First-principles data

| compound | symmetry | system | functional | result | expt. |
|---|---|---|---|---|---|
| Y2PtZn | P4/mmm | - | BLYP | minimum optical phonon frequency ω_min at the Γ point (imaginary modes negative) 72.97 cm^-1 | - |
| CaCdO2 | P4/mmm | - | MACE-MPA-0 (machine-learned potential) | minimum optical phonon frequency ω_min at the Γ point (imaginary modes negative) -170.9 cm^-1 | - |
| NaLiClBr | R3m | - | PBE | minimum optical phonon frequency ω_min at the Γ point (imaginary modes negative) 78.81 cm^-1; ⟨ε∞⟩ 2.900; directionally averaged long-wavelength refractive index 1.703; extraordinary minus ordinary refractive index -0.009 | - |
| rhombohedral BiC2Nb | #160 | - | LDA | minimum optical phonon frequency ω_min at the Γ point (imaginary modes negative) 66.17 cm^-1 | - |
| fluorite-type BaF2 | - | -2% biaxial strain in the (110) plane | PW91 | minimum optical phonon frequency ω_min at the Γ point (imaginary modes negative) 171.0 cm^-1 | - |
| Ag2Cu3 | R-3m | - | EAM (force field) | minimum optical phonon frequency ω_min at the Γ point (imaginary modes negative) 51.22 cm^-1 | - |
| trigonal CdS2Zn | #156 | +1.5% uniaxial strain along [1-100] | PBE | minimum optical phonon frequency ω_min at the Γ point (imaginary modes negative) 53.17 cm^-1 | - |
| orthorhombic As2FeV | #31 | - | MACE-MPA-0 (machine-learned potential) | minimum optical phonon frequency ω_min at the Γ point (imaginary modes negative) 104.0 cm^-1 | - |
| cubic N4Zr3 | #220 | - | PBE | minimum optical phonon frequency ω_min at the Γ point (imaginary modes negative) 83.14 cm^-1 | - |
| hexagonal SZn | - | - | LDA | minimum optical phonon frequency ω_min at the Γ point (imaginary modes negative) 63.55 cm^-1 | - |
| rhombohedral S8Sn3Ti | #166 | - | PET-OMat-S (machine-learned potential) | minimum optical phonon frequency ω_min at the Γ point (imaginary modes negative) 35.46 cm^-1 | - |
| orthorhombic MgSeTeZn | #25 | +1% biaxial strain in the (001) plane | PBEsol+U | minimum optical phonon frequency ω_min at the Γ point (imaginary modes negative) 53.18 cm^-1 | - |
| tetragonal Cd2Pd | #139 | - | rev-vdW-DF2 | minimum optical phonon frequency ω_min at the Γ point (imaginary modes negative) 100.3 cm^-1 | - |
| Ru2B3 | P63/mmc | +1% biaxial strain in the (0001) plane, other dimensions held | PET-MAD-S 1.6 (machine-learned potential) | minimum optical phonon frequency ω_min at the Γ point (imaginary modes negative) 103.1 cm^-1 | - |
| monoclinic GeO6Si2 | #5 | +3% uniaxial strain along [100] | r2SCAN | minimum optical phonon frequency ω_min at the Γ point (imaginary modes negative) 118.8 cm^-1 | - |
| hcp Au | - | - | PBEsol | minimum optical phonon frequency ω_min at the Γ point (imaginary modes negative) 41.33 cm^-1 | - |
| FeGa2 | P4/mmm | on the lattice of FeSi2 | MACE-MPA-0 (machine-learned potential) | minimum optical phonon frequency ω_min at the Γ point (imaginary modes negative) 146.8 cm^-1 | - |
| rhombohedral BiSb3Se2Te4 | #160 | - | PET-OMat-S+D3(BJ) (machine-learned potential) | minimum optical phonon frequency ω_min at the Γ point (imaginary modes negative) 20.89 cm^-1 | - |
| rhombohedral Al2LuO6Sc | #146 | - | MACE-MPA-0 (machine-learned potential) | minimum optical phonon frequency ω_min at the Γ point (imaginary modes negative) 161.7 cm^-1 | - |
| tetragonal CSi2Sn3 | #119 | - | PBE | minimum optical phonon frequency ω_min at the Γ point (imaginary modes negative) 63.21 cm^-1 | - |
| SiGe | P-6m2 | +2.4% biaxial strain in the (10-10) plane, other dimensions held | LDA | minimum optical phonon frequency ω_min at the Γ point (imaginary modes negative) 56.98 cm^-1 | - |
| cubic SrTiO3 | Pm-3m | +4.5% biaxial strain in the (001) plane | PBEsol | minimum optical phonon frequency ω_min at the Γ point (imaginary modes negative) -278.7 cm^-1; ⟨ε∞⟩ 6.482 | unstrained SrTiO3 (perovskite, Pm-3m): electronic permittivity 5.2 |
| trigonal CCrHfN | #156 | - | PBEsol | minimum optical phonon frequency ω_min at the Γ point (imaginary modes negative) 178.2 cm^-1 | - |
| tetragonal GaGeS4Sb | #119 | - | MACE-MPA-0 (machine-learned potential) | minimum optical phonon frequency ω_min at the Γ point (imaginary modes negative) -152.2 cm^-1 | - |